Computed values

DFT (PBEsol) predicts that the (010) surface of La3NiSi3 (Imm2) (4.3 Å film) has a surface energy σ of 1.3 J/m^2.
HSE06 hybrid DFT gives the (1 1 0) facet of cubic IrGe2 (Fm-3m) (4.2 Å film) (remark: doubtful: it includes the strain energy of another functional's geometry) a surface energy σ of 1.1 J/m^2.
PET-OMAD-S (machine-learned potential) predicts that the (11-20) facet of rhombohedral MgTi2C (R3m) (7.7 Å film) has a surface energy σ of 2.2 J/m^2.
r2SCAN meta-GGA gives the (0 1 0) facet of orthorhombic Cu2SiS2Se (Imm2) (5.5 Å film) a surface energy σ of 0.4 J/m^2.